trigonal TaNb$_{2}$N$_{3}$ (P$\bar{3}$m1, #164), neutral V$_{\mathrm{N}}$ defect (site 1 of 4), 48-site supercell, all Δμ = 0 relative to the elemental phases | PBEsol | ΔE$_{f}$: 3.1 eV
trigonal ordered Zr$_{0.5}$Ti$_{0.5}$N (P$\bar{3}$m1, #164), neutral Zr$_{\mathrm{Ti}}$ defect (site 2 of 2), 48-site supercell, all Δμ = 0 relative to the elemental phases | r2SCAN | ΔE$_{f}$: 0.0 eV
trigonal B$_{3}$P$_{2}$As(11$\bar{2}$0) (P3m1, #156), t$_{film}$ = 6.5 Å | SCAN+rVV10 | conduction band minimum below the vacuum level: 5.0 eV
tetragonal FeCo$_{4}$Ni$_{4}$(001) (I4/mmm, #139), t$_{film}$ = 3.5 Å | PBEsol | γ$_{surf}$: 2.8 J/m2
monoclinic Ca$_{8}$PtIn$_{2}$(001) (C2/m, #12), t$_{film}$ = 20.2 Å | r2SCAN | γ$_{surf}$: 0.7 J/m2
orthorhombic CoNi$_{3}$Al$_{4}$ (Cmmm, #65), Zn$_{\mathrm{Al}}$ defect, 6.25% Zn substitution | r2SCAN (remark: doubtful) | net μ$_{spin}$ per cell: 5.684 Bohr magnetons
tetragonal Mg$_{2}$PdIn (P4/mmm, #123) | HSE06 | theoretical E$_{gap}$: 0.0 eV
tetragonal LiCdPSe$_{4}$ (I$\bar{4}$, #82) | MGGAC | hole conductivity effective mass (directional harmonic mean): 0.940 m0
monoclinic ordered Cd$_{0.8}$Zn$_{0.2}$Se$_{0.2}$Te$_{0.8}$(010) (Cm, #8), t$_{film}$ = 8.9 Å | HSE06 | conduction band minimum below the vacuum level: 3.6 eV
hexagonal cadmium(II) selenide, Si$_{\mathrm{Se}}$ defect, site fraction 1/18 | HSE06 | net μ$_{spin}$ per cell: 2 Bohr magnetons | maximum spin magnetic moment on a single atom: 0.369 Bohr magnetons
monoclinic W$_{3}$TaNb$_{2}$Pt$_{6}$ (C2/m, #12) | PBEsol | formation energy: -0.4 eV/atom
Mg5In (C2/m), Al substituting for Mg (site 3 of 3), 1 in 45 | PBEsol | substitution energy: 0.2 eV
IrCuB (Fdd2) | MS-PBEl | density of electronic states g(E) within roughly 0.4 eV on either side of the Fermi level: 0.228 states/eV per atom
trigonal Rb$_{2}$LiCrI$_{6}$(10$\bar{1}$0) (P$\bar{3}$m1, #164), t$_{film}$ = 20.5 Å | HSE06 | nearest-neighbor distance averaged over all atoms: 2.978 Å | separation of the film's two opposite outermost atomic planes: 18.47 Å | shortest nearest-neighbor distance: 2.749 Å
YAgAl (P-6m2) | HSE06 | density of electronic states g(E) within roughly 0.2 eV on either side of the Fermi level: 0.333 states/eV per atom
Sr4ZnIn (P4/mmm) | SOGGA | density of electronic states g(E) within roughly 0.2 eV on either side of the Fermi level: 0.821 states/eV per atom
HfS3, sheet | r2SCAN | highest Γ-point phonon frequency of the simulation cell: 537.3 cm^-1
hexagonal CaLaNi$_{4}$Ge$_{2}$(11$\bar{2}$0) (P$\bar{6}$m2, #187), t$_{film}$ = 4.1 Å | HSEsol | theoretical E$_{gap}$: 0.0 eV
tetragonal Ta$_{2}$MoO$_{6}$ (P4$_{2}$/mnm, #136) | SCAN+rVV10 (remark: doubtful: it includes the strain energy of another functional's geometry) | formation energy: -2.7 eV/atom
rhombohedral InGa$_{2}$BAs$_{4}$(11$\bar{2}$0) (R3m, #160), t$_{film}$ = 3.9 Å | PBEsol | γ$_{surf}$: 0.4 J/m2
TiMoW4PtAl (No. 6) | r2SCAN | average volume per atom: 16 A^3/atom
tetragonal CaNi$_{2}$Ga$_{2}$(100) (I4/mmm, #139), t$_{film}$ = 4.1 Å | MACE-MPA-0 (machine-learned potential) | γ$_{surf}$: 1.0 J/m2
Na3TlI4 (Cmmm) | PBEsol | total (electronic + ionic) dielectric constant: 10
tetragonal AuCuIn(001) (I4/mmm, #139), t$_{film}$ = 13.6 Å | r2SCAN | density of electronic states g(E) within roughly 0.2 eV on either side of the Fermi level: 0.322 states/eV per atom